r²SCAN gives La2RhAu in Amm2 (remark: metallic, and in good metals electrons carry most of the heat) a bulk over shear modulus of 3.45, a longitudinal sound speed of 3.27 km/s, a transverse sound speed of 1.50 km/s, a mean sound speed of 1.69 km/s, a Debye temperature of 170 K and a minimum lattice thermal conductivity of 0.40 W/(m K). r²SCAN gives Ba4Lu6O13 in Iba2 a bulk over shear modulus of 1.90, a longitudinal sound speed of 4.81 km/s, a transverse sound speed of 2.68 km/s, a mean sound speed of 2.98 km/s, a Debye temperature of 348 K and a minimum lattice thermal conductivity of 0.87 W/(m K). r²SCAN predicts that Nb6CoAl2 in P-62m (remark: metallic, and in good metals electrons carry most of the heat) has a bulk over shear modulus of 2.30, a longitudinal sound speed of 6.17 km/s, a transverse sound speed of 3.24 km/s, a mean sound speed of 3.62 km/s, a Debye temperature of 420 K and a minimum lattice thermal conductivity of 1.1 W/(m K). r²SCAN gives MoCr2C in Cmcm (remark: metallic, and in good metals electrons carry most of the heat) a bulk over shear modulus of 2.01, a longitudinal sound speed of 7.97 km/s, a transverse sound speed of 4.36 km/s, a mean sound speed of 4.86 km/s, a Debye temperature of 662 K and a minimum lattice thermal conductivity of 1.9 W/(m K).